When Sr$_{2}$YInTe$_{5}$ (strontium yttrium indium telluride) (Cmc2$_{1}$, No. 36) is calculated with HSE06, the calculated band gap E$_{g}$ is 1.59 eV.

We ran HSE06 on normal spinel magnesium gallium oxide and found that its calculated band gap E$_{g}$ is 5.14 eV.

We ran r²SCAN on Ca$_{3}$PbS$_{4}$ (calcium lead sulfide) (Pmmm, No. 47) and found that its calculated band gap E$_{g}$ is 2.21 eV.

When NbSBr$_{3}$ (C2/c, No. 15) is calculated with HSE06, the calculated band gap E$_{g}$ is 1.82 eV.

When Ni2TiO4 (Fd-3m) is calculated with HSE06, the calculated band gap E$_{g}$ is 3.94 eV.

When UNp$_{4}$S$_{10}$ (uranium neptunium sulfide) (I4/m, No. 87) is calculated with HSE06, the calculated band gap E$_{g}$ is 1.96 eV.

When Ba$_{2}$CeMg$_{2}$Bi$_{4}$ intermetallic (C2/m, No. 12) is calculated with HSE06, the calculated band gap E$_{g}$ is 0.00 eV.

When Ti$_{2}$Ni$_{2}$PdPtAl$_{2}$ (P$\bar{4}$m2, No. 115) is calculated with r²SCAN, the calculated band gap E$_{g}$ is 0.00 eV.